Simulation summary

1. monoclinic HfO2, Ba–Ta defect pair (BaHf–TaHf), q = -2, S = 1/2, approximately C1 symmetry: HSE06 net spin magnetization summed over all Ba sites 0.00 electrons, net spin magnetization summed over all Hf sites 0.08 electrons, net spin magnetization summed over all O sites 0.25 electrons, net spin magnetization summed over all Ta sites 0.67 electrons